With rev-vdW-DF2, we obtain for Cu(hfac)2 adsorbed on Al-terminated θ-CuAl2(001) precovered with 3.8 CH3 per nm² (1.83 nm² cell, hfac: hexafluoroacetylacetonate) (remark: the surface itself rearranges; it may split as it lands; the search may have missed a lower arrangement of the layer) a longest intra-adsorbate O-C bond length of 1.50 Å, a longest C–C bond in the adsorbed species of 1.53 Å and a longest intra-adsorbate C-F bond length of 1.39 Å.

Calculations on BH2OC(CH3)(CHC(CH3)(O))* on Ru(10-15) with rev-vdW-DF2 yield a longest intra-adsorbate O-C bond length of 1.44 Å and a longest C–C bond in the adsorbed species of 1.52 Å.

Calculations on adsorbed CO2 on tetragonal MoSi2(112) (Si termination, 12.1 O/nm² preadsorbed) (1.24 nm² cell) with rev-vdW-DF2 (remark: the surface itself rearranges; the layer has a lower arrangement that the search missed; may include a further rebuilding of the surface) yield a longest intra-adsorbate O-C bond length of 1.18 Å.

Calculations on BH2OC(CF3)(CHC(CF3)(O))* on Rh(111) with rev-vdW-DF2 (remark: a bond is so stretched that an adsorbate may be little more than its pieces; some starts fell apart, so it may be short-lived) yield a longest intra-adsorbate O-C bond length of 1.41 Å, a longest C–C bond in the adsorbed species of 1.54 Å and a longest intra-adsorbate C-F bond length of 1.36 Å.